Simulation summary

r2SCAN+rVV10 predicts that the band of the O-H stretch of weakly hydrogen-bonded OH bonded to Si (the 3rd highest in wavenumber of 3 such; one mode per cell) at the reacting site after the step Hf-O-H* + TiCl4 → Hf-O-TiCl3* + HCl (earlier: HfCl4 binds at O-H and loses Cl as HCl, then H2O replaces the grafted group's Cl with OH, releasing HCl (three times)) on low-cristobalite SiO₂(101) (single-silanol coverage: 4.9 nm⁻²) (1.6 nm² surface cell) (remark: not checked against measurements; the product may have lower forms) has an infrared intensity (per cell, field normal to the surface) of 190 km/mol.